Crystal & Space group & Case & Functional & Mean of the two principal surface stresses (tension positive) [N/m] \\
\hline
(0001) Eu$_{2}$PI surface & R-3m, #166 & top layer half a layer of I, then Eu & r2SCAN+rVV10 & 0.0 \\
(110) Ca$_{5}$As$_{4}$P$_{4}$ surface & C2/m, #12 & top layer P, then As & r2SCAN & 1.1 \\
(011) CoNi$_{2}$ surface & Immm, #71 & top layer Ni, then Co & r2SCAN & 2.1 \\
(101) Tb$_{3}$NiSi$_{2}$ surface & Pnma, #62 & top layer Tb, then Tb and TbSi & r2SCAN & 0.8 \\
(10-14) La$_{2}$Fe$_{2}$I surface & P6$_{3}$/mmc, #194 & top layer Fe$_{2}$I, then 2 La & r2SCAN+rVV10 & 0.6 \\
(101) GdCoC surface & P4$_{2}$/mmc, #131 & top layer half a layer of Co, then Gd & r2SCAN & 2.2 \\
(001) Sr$_{2}$CoScPO$_{3}$ surface & P4/nmm, #129 & top layer O, then Sr & r2SCAN & 1.6 \\
(001) Tutton salt Rb$_{2}$Mn(SO$_{4}$)$_{2}$·6H$_{2}$O surface & - & top layer H (out of OH$_{2}$), then half a layer of H, OH (out of OH$_{2}$) and 2 O & r2SCAN+U & 0.2 \\
(100) WBe$_{22}$ surface & Fd-3m, #227 & top layer half a layer of Be, then Be & r2SCAN & 2.2 \\
(001) PrNi$_{2}$In surface & Pmma, #51 & top layer In, then Pr & r2SCAN & 0.7 \\
Sr2Pd & Pnma & (001) surface, ending in Sr over Pd, Sr and Sr & r2SCAN & 0.7 \\
(001) NaAuIn$_{2}$ surface & Cmcm, #63 & top layer half a layer of NaAu, then In & r2SCAN & 0.5 \\